A neutral Ga-on-Ni antisite in Ca3Ni2Ga3 (P-1) (32-atom cell, from the pure elements) was studied in DFT (LDA) (remark: doubtful: it includes the strain energy of another functional's geometry), where its formation enthalpy equals -0.22 eV.

The (010) surface of Fe₁₁Si (Cmmm) (17.7 Å film) was studied in DFT-PBEsol, where its work function equals 5.17 eV.

Within DFT (r2SCAN), HfFePtAl (F4̄3m) is found to have an electronic DOS in a window of about ±0.4 eV centered on the Fermi energy of 0.534 states/eV per atom, a spin polarization near EF of 9.81 % and a maximum spin magnetic moment on a single atom of 1.381 μB.

ScInN₂ (P3m1) was studied in r2SCAN+D3(BJ)-ATM, where its directional harmonic mean hole mass ⟨1/mh*⟩⁻¹ equals 0.557 mₑ.

A Sb-on-Cr substitution (Sb_Cr) in CrPt₅P (P4/mmm) (1 in 4) was studied in r2SCAN+rVV10 (remark: doubtful: it includes the strain energy of another functional's geometry), where its ΔE_sub equals 0.75 eV.

Within DFT (r2SCAN), a Zn-on-Co substitution (Zn_Co) (site 1 of 3) in TiRu₂IrCo₄ (C2/m) (1 in 16) (remark: doubtful: the cells may be in different spin or electronic states, so their differences needn't come from the stated change) is found to have an electronic DOS in a window of about ±0.4 eV centered on the Fermi energy of 0.938 states/eV per atom and a total spin moment ms of the cell of 27.7 μB.

Within hybrid DFT (HSE06), Mg₆Ga₅Al (Immm) is found to have a calculated bandgap energy of 0.00 eV.

Within DFT (LDA), an As-on-Sn substitution (As_Sn) in Mo₆SnSe₈ (R3̄) (1 in 4) is found to have an electronic DOS in a window of about ±0.4 eV centered on the Fermi energy of 0.452 states/eV per atom.

Within vdW-DF-cx, a neutral Hf vacancy (V_Hf) (site 2 of 3) in Hf₃ZrSe₇Te (P3m1) (36-atom cell) is found to have an electronic DOS in a window of about ±0.4 eV centered on the Fermi energy of 0.339 states/eV per atom.

Within MVS, the (0001) surface of TiPt₂Al₄ (R3̄m) (13.8 Å film) is found to have a calculated bandgap energy of 0.00 eV.

Within HISS, the (110) surface of Sb3Te2Se2 (C2/m) (12.2 Å film) is found to have a work function of 4.26 eV.

An Au-on-Cu substitution (Au_Cu) (site 2 of 2) in PtCu₃ (I4/mmm) (1 in 24) was studied in DFT-PBEsol, where its ΔE_sub equals 0.38 eV.

Within r2SCAN+SOC, a Sc-on-Zr substitution (Sc_Zr) in Zr₃Au₃Cu₂ (P6̄2m) (1 in 9) (remark: doubtful: it includes the strain energy of another functional's geometry) is found to have a ΔE_sub of -0.50 eV.

braggite (PdPt₃S₄) was studied in PBE0, where its calculated widest band gap in the vicinity of the Fermi level equals 1.952 eV and its calculated occupied-unoccupied gap equals 1.952 eV.

Within hybrid DFT (HSE06), the (112̄0) surface of KN₃ (R3̄m) (8.3 Å film) is found to have a surface formation energy of 0.16 J/m².

Rh₃Co₅ (I4̄m2) was studied in SOGGA, where its net spin moment equals 1.28 μB/atom.